Simulation summary

| Crystal | System | Method | Remark | Result |
|---|---|---|---|---|
| amorphous Ga-Zn oxide (Ga:Zn = 1:1) | Ga atom (bonded to 4 O at 1.78 to 1.88 Å), defect-free, quenched sample 4 | LAK on r2SCAN geometries | such values missed their lab check; a learned potential made the glass | C_Q(⁷¹Ga) -16.1 MHz |
| non-crystalline In–Ga–Zn oxide with [In]:[Ga]:[Zn] = 10:1:1 | Ga atom (bonded to 4 O; 3.83 Å from the defect) at an O vacancy with one H 2.3 Å away (charge -1; as H on metal; the missing O was bonded to 3 In; the metals nearest to the vacant site are In at 1.5 Å, In at 1.9 Å, In at 2.3 Å, In at 3.1 Å and In at 3.5 Å) | LAK on r2SCAN geometries | such values missed their lab check; a learned potential made the glass; it may ionize in a larger cell; metals trap two of the electrons, and in HSE06 such forms are almost never as stable as charge +1; the sign means little, as η is near 1 | C_Q(⁷¹Ga) 14.1 MHz |
| amorphous Ga-Zn-O with Ga:Zn = 1:2 | Ga atom (bonded to 4 O at 1.83 to 1.88 Å), pristine, quenched model 5 | LAK on r2SCAN geometries | such values missed their lab check; a learned potential made the glass | C_Q(⁷¹Ga) 15.4 MHz |
| amorphous In-Ga-Zn oxide (In:Ga:Zn = 1:4:1) | Ga atom (neighbours O at 1.81, 1.81 and 1.84 Å; H at 1.57 Å; nearest metal Ga at 3.01 Å; 1.57 Å from the defect) at interstitial H (charge -1; as H on metal; nearest metals Ga at 1.6 Å, Ga at 1.8 Å, Zn at 2.8 Å, Ga at 3.1 Å and In at 3.2 Å) | HSE06 on r2SCAN geometries | such values missed their lab check; a learned potential made the glass; usually not the lowest form at this charge; the sign means little, as η is near 1 | C_Q(⁷¹Ga) -5.8 MHz; electric field gradient asymmetry parameter 0.96 |
| amorphous In-Ga-O with In:Ga = 1:5 | Ga atom (bonded to 4 O; 3.34 Å from the defect) at interstitial H (charge -1; as a hydroxyl; nearest metals Ga at 2.3 Å, Ga at 2.5 Å, Ga at 2.6 Å, Ga at 2.7 Å and Ga at 2.7 Å) | HSE06 on r2SCAN geometries | such values missed their lab check; a learned potential made the glass; metals trap two of the electrons, and in HSE06 such forms are almost never as stable as charge +1; includes a lasting rearrangement of the glass | C_Q(⁷¹Ga) 17.6 MHz |
| non-crystalline In–Ga–Zn oxide with [In]:[Ga]:[Zn] = 1:3:2 | Ga atom (bonded to 4 O at 1.83 to 1.90 Å), pristine, quenched model 6 | LAK on r2SCAN geometries | such values missed their lab check; a learned potential made the glass | C_Q(⁷¹Ga) 12.9 MHz |
| non-crystalline In–Ga–Zn oxide with [In]:[Ga]:[Zn] = 2:1:3 | Ga atom (bonded to 5 O; 3.79 Å from the defect) at interstitial H (charge -1; as H on metal; nearest metals Zn at 1.7 Å, Ga at 1.8 Å, In at 2.6 Å, Ga at 3.0 Å and Zn at 3.0 Å) | r²SCAN | such values missed their lab check; a learned potential made the glass; usually not the lowest form at this charge | C_Q(⁷¹Ga) 11.1 MHz; electric field gradient asymmetry parameter 0.78 |
| Ga2O3 with an amorphous structure | Ga atom (bonded to 5 O at 1.91 to 2.14 Å), pristine, quenched model 5 | LAK on r2SCAN geometries | such values missed their lab check; a learned potential made the glass | C_Q(⁷¹Ga) 16.4 MHz |
| amorphous Ga-Zn-O with Ga:Zn = 2:1 | Ga atom (bonded to 4 O; 3.75 Å from the defect) at an O vacancy with one H 2.2 Å away (charge -1; as H on metal; the missing O was bonded to 2 Ga and 1 Zn; the metals nearest to the vacant site are Ga at 1.2 Å, Zn at 1.9 Å, Ga at 2.4 Å, Ga at 2.7 Å and Zn at 3.1 Å) | r²SCAN | such values missed their lab check; a learned potential made the glass; metals trap two of the electrons | C_Q(⁷¹Ga) 10.3 MHz; electric field gradient asymmetry parameter 0.86 |
| amorphous In-Ga-Zn oxide (In:Ga:Zn = 2:3:1) | Ga atom (bonded to 4 O; to 5 O without the defect; 2.80 Å from the defect) at an O vacancy (charge 0; the missing O was bonded to 1 In and 2 Ga; nearest metals Ga at 1.6 Å, In at 1.7 Å, Ga at 2.8 Å, Ga at 3.2 Å and Ga at 3.6 Å) | LAK on r2SCAN geometries | such values missed their lab check; a learned potential made the glass; includes a lasting rearrangement of the glass | C_Q(⁷¹Ga) -16.4 MHz |
| amorphous In-Ga-Zn oxide (In:Ga:Zn = 1:2:1) | Ga atom (bonded to 5 O; 3.93 Å from the defect) at an O vacancy holding two H (charge 0; as two H on metals; the missing O was bonded to 2 Ga and 1 Zn; nearest metals Zn at 1.7 Å, Ga at 1.9 Å, Ga at 2.1 Å, Ga at 3.1 Å and Zn at 3.3 Å) | LAK on r2SCAN geometries | such values missed their lab check; a learned potential made the glass | C_Q(⁷¹Ga) 10.6 MHz |
| non-crystalline In–Ga–Zn oxide with [In]:[Ga]:[Zn] = 3:2:1 | Ga atom (bonded to 4 O; 3.01 Å from the defect) at an O vacancy (charge 0; the missing O was bonded to 3 In; nearest metals In at 1.7 Å, In at 2.0 Å, In at 2.3 Å, Ga at 3.0 Å and Ga at 3.5 Å) | r²SCAN | such values missed their lab check; a learned potential made the glass | C_Q(⁷¹Ga) -14.4 MHz; electric field gradient asymmetry parameter 0.47 |